DFT results

α-cristobalite SiO2(101) with a single-silanol density of 4.9 nm⁻², band of the antisymmetric Hf-Cl stretch of Cl bonded to Hf (one mode per cell) at the reacting site before the step O-HfCl3* + NH3 → O-HfCl2(NH2)* + HCl (earlier: HfCl4 binds at O-H and loses Cl as HCl), lateral cell size 1.6 nm²
functional: rev-vdW-DF2
remark: not checked against measurements; less sure, as it couples to atoms that were held
infrared intensity (per cell, field normal to the surface): 3.1 km/mol

Ru(0001), with a quarter layer of O in hcp hollows (2×2), band of the Hf-N stretch of N bonded to two C, Hf and Ru (mixed with the skeletal bend at N bonded to two C, Hf and Ru; one mode per cell) at the reacting site after the step Hf(NMe2)4 → Hf(NMe2)3* + NMe2*, 1.0 nm² cell
functional: PBEsol
remark: not checked against measurements; the product may have lower forms
infrared intensity (per cell, field normal to the surface): 4.3 km/mol